Simulation summary

zinc-blende InAs (F-43m), O on As's site | DD-RSH-CAM + a hydrogenic model with r2SCAN's band mass (remark: spin-orbit coupling matters here, and is left out; this method missed its lab check) | trap level Et − Ev (+/0): 0.53 eV | donor ionization energy (+/0): 0.00 eV
lanthanum aluminum germanide (La2Al3Ge4) (No. 64), r2SCAN structure, axes a < c < b | r²SCAN | specific Sharvin conductance, (111) plane: 0.315 ×10¹⁵ S/m²
reaction TaH3Cp2* + H* → TaH3(Cp)* + CpH* on Si-terminated TaSi2(10-12) | harmonic transition-state theory on r2SCAN+rVV10//rev-vdW-DF2 (remark: the same calculation in rev-vdW-DF2 missed its lab check on barriers; the surface itself rearranges; a lower path, on which other bonds change too, may exist; only an estimate, as no saddle converged; further bonds break past the saddle) | 300 °C reverse rate constant per site at unit coverages, log10(k/s⁻¹): -13.9
structurally amorphous WC, melt-quenched, atoms at rest | LDA + Kubo-Greenwood on PBEsol geometries (remark: the same calculation in r2SCAN missed its lab check on glasses; some light atoms bonded to each other; a learned potential made the glass) | residual electrical resistivity ρ_res: 187 μΩ cm
diamond cubic elemental silicon, complex of substitutional platinum and substitutional nitrogen (PtSi–NSi), charge 0, spin 1/2, about C1 symmetry, nucleus: Si with 4 Si at 2.35 to 2.37 Å, 3.83 Å from the atom with the most spin | HSE (remark: this charge is never the stable one; the isotropic part lacks core polarization) | isotropic HFCC of ²⁹Si: -39.2 MHz | anisotropic HF interaction constant b for ²⁹Si (defined by A∥ = a + 2b): -4.50 MHz
InGaZnO4 (amorphous, quench rate = 3 K/ps), O atom (bonded to 2 In and 1 Zn; 3.84 Å from the defect) at an O vacancy (charge +2; the missing O was bonded to 2 In and 1 Zn; nearest metals In at 2.2 Å, Zn at 2.5 Å, Ga at 2.9 Å, In at 3.4 Å and Zn at 3.5 Å) | HSE06 on r2SCAN geometries (remark: such values missed their lab check; a learned potential made the glass) | ¹⁷O QCC (C_Q): 5.78 MHz
gas-phase dissociative electron attachment e⁻ + SiF2(OMe) → SiF(OMe) + F⁻ | B2GP-PLYP-D3(BJ)//ωB97X-D3(BJ) (remark: not checked against measurements) | minimum energy thermochemically required for the reaction at 0 K: 1.14 eV
Mo(110) + (2×1)-O(3-fold hollow) at θ = 1/2, RuO4 adsorbed, 1.12 nm² cell | r2SCAN+rVV10 (remark: not checked against measurements; includes a rearrangement of the surface; the adsorbed molecule has a nearly broken bond) | molecular ΔE_ads (negative for binding): -7.18 eV
bare W(110), reaction [C4H12NSi]* + MoCp2H2 → H* + [C4H12NSi]MoH(C5H5)2* (MoCp2H2 = bis(cyclopentadienyl)dihydridomolybdenum) at a full inhibitor layer of bis(dimethylamino)dimethylsilane (bound by SiMe2(NMe2)2 → SiC4H12N* + C2H6N*; 1.3 per nm²), 1.48 nm² cell, gas at 10 Pa | transition-state theory on rev-vdW-DF2//r2SCAN+rVV10 (remark: not checked against measurements; from a constrained structure, not a true saddle; other bonds change too; with estimated vibrations) | log₁₀ of the net reaction rate per surface site (s⁻¹) at 150 °C, side reactions ignored: -26.2 | log₁₀ of the net reaction rate per surface site (s⁻¹) at 250 °C, side reactions ignored: -21.4 | log₁₀ of the net reaction rate per surface site (s⁻¹) at 350 °C, side reactions ignored: -18.2
clean NiAl(110) surface, surface Al atom (bonded to 6 Ni and 4 Al, and to C of the adsorbate; level with the adsorbate-free surface's top heavy atom) beside intact adsorbed CH3, coverage 1.08 per nm² | RPBE ΔSCF on r2SCAN+rVV10 geometries (remark: its lab check passed, but had no case like this; its calibration, in a metal, may not carry over) | Al 2p3/2 binding energy (referenced to the Fermi level, calibrated to one measured line): 72.68 eV
clean TiN(100) surface, reaction PhSH → SPh* + H* (by S-H scission, on the surface's metal atoms; PhSH = benzenethiol), 1.16 nm² cell | rev-vdW-DF2//r2SCAN+rVV10 (remark: r2SCAN+rVV10 missed its lab check on barriers; a structure isn't fully relaxed) | Ea from the adsorbed state: 0.39 eV | transition-state level, with the zero of energy at the separated reactants: -0.64 eV
H-terminated Si0.5Ge0.5(100)-(2×1) surface with one H per dimer atom, etch step (*Si)2(*SiH)GeH + H2O(g) → (*Si)2GeH(OH) + *SiH2 (H2O breaking the Ge-Si dimer bond), at a site where one Ge atom starts bonded to H at 1.54, Si at 2.40, Si at 2.41, Si at 2.44 Å, 1.22 nm² cell | r2SCAN+rVV10 (remark: not checked against measurements; one random arrangement of the alloy) | adsorption energy before reaction (negative if bound): -0.26 eV | reaction energy from the separated reactants to the product: -0.01 eV
intermetallic Pd3Be (No. 63), r2SCAN structure, axes a < c < b | r²SCAN | specific Sharvin conductance, (111) plane: 0.686 ×10¹⁵ S/m²
the gas-phase reaction BCl2(OMe) → BCl(OMe) + Cl | a collision-limit estimate on ωB97M-V//PBE0-D3(BJ) (remark: not checked against measurements) | common logarithm of an upper bound on the high-pressure-limit rate constant in s⁻¹ at 200 °C: -39.2 | common logarithm of an upper bound on the high-pressure-limit rate constant in s⁻¹ at 300 °C: -29.4 | common logarithm of an upper bound on the high-pressure-limit rate constant in s⁻¹ at 400 °C: -22.5
rearranged configuration of clean monoclinic HfO2(001) after F-for-O substitution (2.8 O nm⁻², 2 F per O), reaction O(surface) + 2 HF(g) → 2 F(surface) + H2O(g), 1.05 nm² cell | RPBE//r2SCAN+rVV10 (remark: not checked against measurements) | avg. reaction energy, zero to current coverage: -2.13 eV | mean differential reaction energy over the coverage step from 0.9 per nm² to this coverage: -1.95 eV
bimolecular gas-phase exchange MoCl5 + SiH2I2 → MoCl4I + SiH2ClI | ωB97X-D3(BJ) | length of the new molybdenum–iodine bond in the first reaction product: 2.54 Å | Mayer bond order of the first product's new molybdenum–iodine bond: 1.31 | partial atomic charge (Hirshfeld) on Mo in product 1: 0.59 e | length of the new silicon–chlorine bond in the second reaction product: 2.04 Å | Mayer bond order of the second product's new silicon–chlorine bond: 1.18 | partial atomic charge of silicon in the second product (Hirshfeld method): 0.30 e